First-principles data

Within MS-PBEl, AlNiGe (F-43m) (+1.6% uniaxial strain along [110]) is found to have a calculated E_gap of 0.0 eV.
Ga2Au3Ca (Cmmm) was studied in vdW-DF3-opt2, where its near-Fermi-level density of states (DOS, window half-width ≈ 0.4 eV) equals 0.357 states/eV per atom.